First-principles data

r2SCAN meta-GGA gives a hexagonal Y3CuGeS7(10-10) slab (No. 173) (terminated by S over S and Y) an E_surf of 0.7 J/m2.
r2SCAN meta-GGA predicts that an orthorhombic HoCrB4(211) slab (No. 55) (terminated by HoCrB4 over HoCrB4) has an E_surf of 2.6 J/m2.
r2SCAN meta-GGA gives a monoclinic Sr3Ga3Al(20-1) slab (No. 12) (terminated by Sr over Sr and SrGa) an E_surf of 0.5 J/m2.
r2SCAN meta-GGA gives a B19 MoRh(001) slab (terminated by Rh over Mo) an E_surf of 2.3 J/m2.
r2SCAN meta-GGA predicts that a tetragonal DyFe2Ge2(101) slab (No. 139) (terminated by a half-occupied layer of Dy over Fe) has an E_surf of 1.7 J/m2.
r2SCAN meta-GGA predicts that a tetragonal Co2FeAl(110) slab (No. 123) (terminated by Co2FeAl over Co2FeAl) has an E_surf of 2.4 J/m2.
r2SCAN meta-GGA predicts that a monoclinic strontium chromate(011) slab (terminated by O over O and Sr) has an E_surf of 0.4 J/m2.
r2SCAN meta-GGA gives an orthorhombic K2SnCl4·H2O(001) slab (No. 62) (terminated by a half-occupied layer of Cl over H (out of HO), Sn, O (out of HO), H, a half-occupied layer of Cl, 2 K, 2 Cl, 2 Cl, 2 K, 2 Cl, H, HO, Sn, Sn, HO, H, 2 Cl and 2 K) an E_surf of 0.2 J/m2.
r2SCAN meta-GGA gives the (01-12) surface of AgMo6S8 (R-3) (ending in S over S and Mo) an E_surf of 0.7 J/m2.
r²SCAN+U gives a monoclinic BaV3O8(001) slab (No. 11) (terminated by O over Ba) an E_surf of 0.5 J/m2.
r2SCAN meta-GGA predicts that an orthorhombic Y3MgRuIr2Zn2(010) slab (No. 38) (terminated by Y over Ir) has an E_surf of 1.5 J/m2.
r2SCAN meta-GGA gives an orthorhombic Sc3Mg4Al(011) slab (No. 71) (terminated by a half-occupied layer of Sc over Mg, Mg, Sc and Al) an E_surf of 1.1 J/m2.